Computed values

crystal; case; method; remark; core-level Te 3d binding-energy shift (relative to the perfect crystal) [eV]
cadmium(II) telluride (CdTe); vacancy–H complex (Va_Cd–H_i), charge -1, atom: Te with 1 H at 1.67 Å and 3 Cd at 2.91 Å, 1.7 Å from the defect; PBEsol ΔSCF on r2SCAN geometries; such values missed their lab check, which had only other elements; 0.57